Simulation summary

Calculations on In2PAs [F-43m] (-1.6% biaxial strain in the (001) plane) with GFN1-xTB (tight binding) yield a volume of 26.9 Å³/atom.

With DFT-PBEsol, we obtain for CaYPS [P4/mmm] (-2.4% biaxial strain in the (100) plane) a volume of 21.4 Å³/atom.